DFT results

We ran DFT-r2SCAN on Y2Cu4AlGe3 (#115) and found that its plasma energy ħω_p is 4.46 eV, its Fermi-surface rms average of vF is 6.45 ×10⁵ m/s, its product of electrical resistivity ρ and carrier mean free path λ is 16.8 ×10⁻¹⁶ Ω m², its lowest Drude plasma frequency is 3.87 eV, its ωp,max is 4.73 eV and its resistivity × MFP along the best axis is 15.1 ×10⁻¹⁶ Ω m².
When Sc2Pt3Si2 (Pbam) is calculated with DFT-r2SCAN, the plasma energy ħω_p is 1.87 eV, the Fermi-surface rms average of vF is 3.56 ×10⁵ m/s, the product of electrical resistivity ρ and carrier mean free path λ is 52.1 ×10⁻¹⁶ Ω m², the lowest Drude plasma frequency is 1.17 eV, the ωp,max is 2.38 eV and the resistivity × MFP along the best axis is 33.9 ×10⁻¹⁶ Ω m².
When GaSnS2 (#140) is calculated with DFT-r2SCAN, the plasma energy ħω_p is 3.58 eV, the Fermi-surface rms average of vF is 6.64 ×10⁵ m/s, the product of electrical resistivity ρ and carrier mean free path λ is 29.0 ×10⁻¹⁶ Ω m², the lowest Drude plasma frequency is 2.27 eV, the ωp,max is 5.31 eV and the resistivity × MFP along the best axis is 16.8 ×10⁻¹⁶ Ω m².
When PuHSe (#187) is calculated with DFT-r2SCAN, the plasma energy ħω_p is 0.59 eV, the Fermi-surface rms average of vF is 1.51 ×10⁵ m/s, the product of electrical resistivity ρ and carrier mean free path λ is 286 ×10⁻¹⁶ Ω m², the lowest Drude plasma frequency is 0.37 eV, the ωp,max is 0.88 eV and the resistivity × MFP along the best axis is 152 ×10⁻¹⁶ Ω m².
We ran DFT-r2SCAN on YIr2Si4 (#62) and found that its plasma energy ħω_p is 3.29 eV, its Fermi-surface rms average of vF is 6.07 ×10⁵ m/s, its product of electrical resistivity ρ and carrier mean free path λ is 28.6 ×10⁻¹⁶ Ω m², its lowest Drude plasma frequency is 1.78 eV, its ωp,max is 4.89 eV and its resistivity × MFP along the best axis is 13.3 ×10⁻¹⁶ Ω m².
When Zr6RuCl15 (#229) is calculated with r²SCAN+rVV10, the plasma energy ħω_p is 1.11 eV, the Fermi-surface rms average of vF is 1.64 ×10⁵ m/s, the product of electrical resistivity ρ and carrier mean free path λ is 68.5 ×10⁻¹⁶ Ω m² and the degree of transport spin polarisation is -96 %.
We ran DFT-r2SCAN on Sc6Ru2Al (#71) and found that its plasma energy ħω_p is 1.61 eV, its Fermi-surface rms average of vF is 1.72 ×10⁵ m/s, its product of electrical resistivity ρ and carrier mean free path λ is 34.7 ×10⁻¹⁶ Ω m², its lowest Drude plasma frequency is 1.53 eV, its ωp,max is 1.71 eV and its resistivity × MFP along the best axis is 31.7 ×10⁻¹⁶ Ω m².
When Heusler TbCu2In is calculated with DFT-r2SCAN, the plasma energy ħω_p is 5.01 eV, the Fermi-surface rms average of vF is 7.29 ×10⁵ m/s and the product of electrical resistivity ρ and carrier mean free path λ is 14.9 ×10⁻¹⁶ Ω m².
We ran DFT-r2SCAN on Sc4Pt2In5 (#10) and found that its plasma energy ħω_p is 4.13 eV, its Fermi-surface rms average of vF is 5.19 ×10⁵ m/s, its product of electrical resistivity ρ and carrier mean free path λ is 16.6 ×10⁻¹⁶ Ω m², its lowest Drude plasma frequency is 2.62 eV, its ωp,max is 5.66 eV and its resistivity × MFP along the best axis is 9.20 ×10⁻¹⁶ Ω m².
We ran DFT-r2SCAN on Hf3O (R-3c) and found that its plasma energy ħω_p is 2.17 eV, its Fermi-surface rms average of vF is 3.58 ×10⁵ m/s, its product of electrical resistivity ρ and carrier mean free path λ is 38.4 ×10⁻¹⁶ Ω m², its lowest Drude plasma frequency is 1.79 eV, its ωp,max is 2.78 eV and its resistivity × MFP along the best axis is 23.3 ×10⁻¹⁶ Ω m².
We ran DFT-r2SCAN on LuNi (#62) and found that its plasma energy ħω_p is 4.08 eV, its Fermi-surface rms average of vF is 4.55 ×10⁵ m/s, its product of electrical resistivity ρ and carrier mean free path λ is 14.0 ×10⁻¹⁶ Ω m², its lowest Drude plasma frequency is 3.05 eV, its ωp,max is 4.64 eV and its resistivity × MFP along the best axis is 10.5 ×10⁻¹⁶ Ω m².
When CaLa2O2 (#139) is calculated with r²SCAN+rVV10, the plasma energy ħω_p is 2.70 eV, the Fermi-surface rms average of vF is 4.08 ×10⁵ m/s, the product of electrical resistivity ρ and carrier mean free path λ is 29.7 ×10⁻¹⁶ Ω m², the lowest Drude plasma frequency is 1.61 eV, the ωp,max is 3.11 eV and the resistivity × MFP along the best axis is 22.7 ×10⁻¹⁶ Ω m².
When MgMn3Ru3As4 (#187) is calculated with DFT-r2SCAN, the plasma energy ħω_p is 2.78 eV, the Fermi-surface rms average of vF is 3.75 ×10⁵ m/s, the product of electrical resistivity ρ and carrier mean free path λ is 25.6 ×10⁻¹⁶ Ω m², the lowest Drude plasma frequency is 1.98 eV, the ωp,max is 3.91 eV and the resistivity × MFP along the best axis is 13.7 ×10⁻¹⁶ Ω m².
We ran DFT-r2SCAN on NiPtGa (#194) and found that its plasma energy ħω_p is 4.84 eV, its Fermi-surface rms average of vF is 6.42 ×10⁵ m/s, its product of electrical resistivity ρ and carrier mean free path λ is 13.8 ×10⁻¹⁶ Ω m², its lowest Drude plasma frequency is 3.14 eV, its ωp,max is 5.50 eV and its resistivity × MFP along the best axis is 10.8 ×10⁻¹⁶ Ω m².
When ThPa3O8 (#166) is calculated with DFT-r2SCAN, the plasma energy ħω_p is 1.63 eV, the Fermi-surface rms average of vF is 1.75 ×10⁵ m/s, the product of electrical resistivity ρ and carrier mean free path λ is 36.1 ×10⁻¹⁶ Ω m², the lowest Drude plasma frequency is 0.51 eV, the ωp,max is 1.96 eV and the resistivity × MFP along the best axis is 24.7 ×10⁻¹⁶ Ω m².
We ran DFT-r2SCAN on YZrNi2P2 (#194) and found that its plasma energy ħω_p is 3.10 eV, its Fermi-surface rms average of vF is 4.64 ×10⁵ m/s, its product of electrical resistivity ρ and carrier mean free path λ is 25.4 ×10⁻¹⁶ Ω m², its lowest Drude plasma frequency is 2.49 eV, its ωp,max is 3.37 eV and its resistivity × MFP along the best axis is 22.0 ×10⁻¹⁶ Ω m².